boron adatom on copper (100) by r2SCAN+rVV10 -> distance to the closest Cu atom at the energetically most favorable site 1.94 angstrom, vertical distance above the outermost atom of the clean surface, at the minimum-energy site 0.52 angstrom, Bader charge in the ground-state adsorption site -0.22 e, adatom local spin magnetic moment, magnitude, by Hirshfeld analysis at the energetically most favourable site 0.00 μ_B